Relaxed structures from a DFT study of cyclo[C(CCH)CHCHCHCHCH] adsorbed on Mo(110) precovered with 10.7 O per nm²

They can include metastable forms and reference structures, such as a clean host or a free molecule. Learned potentials proposed many of the starting structures, and made any amorphous part.

A slab (C8H6Mo64O12), relaxed in rev-vdW-DF2 with the first 32 atoms held:
90
Lattice="10.9074 0 0 -3.6358 10.2836 0 0 0 25" pbc="T T F"
Mo 0 0 6
Mo 2.727 0 6
Mo 5.454 0 6
Mo 8.181 0 6
Mo -0.909 2.571 6
Mo 1.818 2.571 6
Mo 4.545 2.571 6
Mo 7.272 2.571 6
Mo -1.818 5.142 6
Mo 0.909 5.142 6
Mo 3.636 5.142 6
Mo 6.363 5.142 6
Mo -2.727 7.713 6
Mo 0 7.713 6
Mo 2.727 7.713 6
Mo 5.454 7.713 6
Mo 0.909 1.285 8.226
Mo 3.636 1.285 8.226
Mo 6.363 1.285 8.226
Mo 9.089 1.285 8.226
Mo 0 3.856 8.226
Mo 2.727 3.856 8.226
Mo 5.454 3.856 8.226
Mo 8.181 3.856 8.226
Mo -0.909 6.427 8.226
Mo 1.818 6.427 8.226
Mo 4.545 6.427 8.226
Mo 7.272 6.427 8.226
Mo -1.818 8.998 8.226
Mo 0.909 8.998 8.226
Mo 3.636 8.998 8.226
Mo 6.363 8.998 8.226
Mo 10.864 0.025 10.429
Mo 6.363 5.131 10.448
Mo 8.173 7.718 10.445
Mo 2.693 0.022 10.453
Mo 5.445 0.008 10.452
Mo 1.775 2.593 10.476
Mo 4.542 2.567 10.478
Mo 7.3 2.571 10.525
Mo 9.959 2.608 10.471
Mo 9.09 5.121 10.459
Mo 0.903 5.189 10.465
Mo 3.615 5.165 10.483
Mo 2.701 7.73 10.487
Mo 5.445 7.721 10.47
Mo -0.04 7.76 10.453
Mo 4.532 10.277 10.465
Mo 0.83 1.422 12.612
Mo 3.57 1.426 12.638
Mo 7.205 6.305 12.592
Mo 6.319 8.847 12.64
Mo 9.002 1.036 12.729
Mo 6.274 1.247 12.722
Mo 5.429 3.855 12.689
Mo 2.716 3.982 12.72
Mo 0.071 4.163 12.676
Mo 4.461 6.422 12.72
Mo -1.032 6.564 12.674
Mo 3.513 8.971 12.722
Mo -1.942 9.122 12.653
Mo 0.776 9.145 12.738
Mo 1.678 6.609 12.778
Mo 8.428 3.62 13.1
O -0.713 2.459 13.66
O 2.236 2.3 13.838
O 6.95 4.685 13.82
O 5.984 7.237 13.849
O 4.977 2.205 13.891
O 4.158 4.804 13.917
O 1.46 4.931 13.948
O 3.181 7.345 13.95
O 5.045 9.733 13.919
O 2.199 9.914 13.943
O 7.707 2 13.988
O -1.301 4.987 13.96
C -0.784 8.296 14.218
C 0.355 7.483 14.272
H 2.2 0.524 15.091
H 0.745 7.163 15.25
C -1.805 8.669 15.207
C -2.138 10.034 15.397
H 8.553 6.627 15.696
C -2.602 7.683 15.837
C 0.356 0.107 16.135
H 0.111 1.163 16.259
C 7.197 8.053 16.579
C 6.836 9.405 16.706
H 6.577 7.28 17.036
H 5.935 9.677 17.257
